Calculated properties

At the ωB97M-V/C-PCM//B3LYP-D4 level, the aqueous cleavage of the Mo-O bond of MoO2(OH)-OMoO2OH (a cluster model of MoO3) by HO2⁻ (keeping its O-O bond) (3 further explicit waters, etchant at 1 mol/L, a path on which the metal first binds the new group) (remark: this method missed its lab check; the change with temperature is unreliable; the vibrations don't confirm a saddle; the metal has fewer neighbors than in many solids, so may react far more easily than its film; the metal may hold too few waters; ωB97M-V's barriers on metals are below measured ones; forms with a further bridge, which can be much lower, were left out) shows a log10 of the Eyring rate per bond in s⁻¹ (80 °C, 1 mol/L of etchant) of 6.5.
According to DLPNO-CCSD(T)/CBS//B3LYP-D4 plus ωB97M-V/SMD solvation, Si-Si bond hydrolysis (Si cluster model: SiH(SiH$_3$)$_2$-SiH$_3$, assisting ion: F⁻, solvent: water) (microsolvated by 3 extra waters, 1 mol/L etchant, associative route) (remark: this method missed its lab check; the change with temperature is unreliable) has a log10 of the Eyring rate per bond in s⁻¹ (80 °C, 1 mol/L of etchant) of -8.5.
At the LC-ωPBE-D3(BJ)/SMD//B3LYP-D4 level, the aqueous cleavage of the Si-O bond of SiF3-OSi(OH)3 (a cluster model of SiO2) by HO2⁻ (keeping its O-O bond) (3 further explicit waters, etchant at 1 mol/L, associative path) (remark: this method missed its lab check; the change with temperature is unreliable) shows a log10 of the Eyring rate per bond in s⁻¹ (80 °C, 1 mol/L of etchant) of 4.3.
At the LC-ωPBE-D3(BJ)/SMD//B3LYP-D4 level, hydrolysis of the Si–N bond in the silicon nitride cluster model Si(NH$_2$)$_2$F-N(SiH$_3$)$_2$ by water in aqueous solution (associative pathway in pure water, 3 extra explicit H2O) (remark: this method missed its lab check; the change with temperature is unreliable; probably overstates the barrier, as another protonated group would leave first; ωB97M-V's Si-N barriers are far below those from measured etch rates) shows a log10 of the Eyring rate per bond in s⁻¹ (80 °C, in pure water) of 1.8 and a log10 of the Eyring rate per bond in s⁻¹ (160 °C, in pure water) of 1.7.
According to PBE0-D3(BJ)/SMD//B3LYP-D4, the breaking of the In-O bond in a cluster model of In$_2$O$_3$, In(OH)$_2$(H$_2$O)-OIn(OH)$_2$(H$_2$O), on reaction with H$_2$PO$_4$⁻ in the aqueous phase (3 additional explicit water molecules, 1 M etchant, pathway in which the metal first binds the incoming group) (remark: this method missed its lab check; the change with temperature is unreliable; the metal has fewer neighbors than in many solids, so may react far more easily than its film; the metal may hold too few waters; ωB97M-V's barriers on metals are below measured ones; forms with a further bridge, which can be much lower, were left out) has a log10 of the Eyring rate per bond in s⁻¹ (80 °C, 1 mol/L of etchant) of 6.3 and a log10 of the Eyring rate per bond in s⁻¹ (160 °C, 1 mol/L of etchant) of 7.4.
According to LC-ωPBE-D3(BJ)/SMD//B3LYP-D4, Si–N bond cleavage in the silicon oxynitride cluster model Si(OSiH$_3$)$_3$-NHSiH$_3$ by OH⁻ in aqueous solution (microsolvated by 3 extra waters, 1 mol/L etchant, associative route) (remark: this method missed its lab check; the change with temperature is unreliable; ωB97M-V's Si-N barriers are far below those from measured etch rates) has a log10 of the Eyring rate per bond in s⁻¹ (80 °C, 1 mol/L of etchant) of 3.8.
According to ωB97M-V/C-PCM//B3LYP-D4, the aqueous B(OH)$_2$-OB(OH)$_2$ + F⁻ reaction (B–O cleavage, B$_2$O$_3$ cluster model) (microsolvated by 3 extra waters, 1 mol/L etchant, associative route) (remark: this method missed its lab check; the change with temperature is unreliable) has a log10 of the Eyring rate per bond in s⁻¹ (80 °C, 1 mol/L of etchant) of 1.8.
At the LC-ωPBE-D3(BJ)/SMD//B3LYP-D4 level, the wet-etch step in which H$_3$PO$_4$ in water breaks the Si-N bond of the SiCN cluster model Si(CH$_3$)$_3$-NHSiH$_3$ (1 M etchant, +3 explicit H2O, direct reaction, no adduct formed) (remark: this method missed its lab check; the change with temperature is unreliable; ωB97M-V's Si-N barriers are far below those from measured etch rates) shows a log10 of the Eyring rate per bond in s⁻¹ (80 °C, 1 mol/L of etchant) of 4.2 and a log10 of the Eyring rate per bond in s⁻¹ (160 °C, 1 mol/L of etchant) of 3.9.
At the ωB97M-V/C-PCM//B3LYP-D4 level, Si–H bond breaking by F⁻ attack on Si(GeH$_3$)$_2$F-H in water (cluster model for SiGe) (microsolvated by 3 extra waters, 1 mol/L etchant, associative route) (remark: this method missed its lab check; the change with temperature is unreliable) shows a log10 of the Eyring rate per bond in s⁻¹ (80 °C, 1 mol/L of etchant) of -2.6.
According to r2SCAN-D4/SMD//B3LYP-D4, the aqueous cleavage of the Si-Cl bond of Si(SiH3)3-Cl (a cluster model of silicon after a halogen's etch) by water (helped by H3PO4) (3 further explicit waters, etchant at 1 mol/L, associative path) (remark: this method missed its lab check; the change with temperature is unreliable) has a log10 of the Eyring rate per bond in s⁻¹ (80 °C, 1 mol/L of etchant) of 4.7 and a log10 of the Eyring rate per bond in s⁻¹ (160 °C, 1 mol/L of etchant) of 4.5.
According to r2SCAN-D4/SMD//B3LYP-D4, the Si(OH)$_3$-GeH$_3$ + H$_2$O$_2$ reaction in water (Si–Ge bond oxidation, cluster model of SiGe) (3 extra explicit H2O, [etchant] = 1 M, multistep oxidation pathway) (remark: this method missed its lab check; the change with temperature is unreliable; ωB97M-V's barriers for Ge and SiGe are far above those from measured etch rates) has a log10 of the Eyring rate per bond in s⁻¹ (80 °C, 1 mol/L of etchant) of 2.9.
At the PBE0-D3(BJ)/SMD//B3LYP-D4 level, Si–Ge oxidation by HO$_2$⁻(aq) in SiGe modeled as the SiH(OH)$_2$-GeH$_3$ cluster (3 extra explicit H2O, [etchant] = 1 M, multistep oxidation pathway) (remark: this method missed its lab check; the change with temperature is unreliable; ωB97M-V's barriers for Ge and SiGe are far above those from measured etch rates) shows a log10 of the Eyring rate per bond in s⁻¹ (80 °C, 1 mol/L of etchant) of 7.0.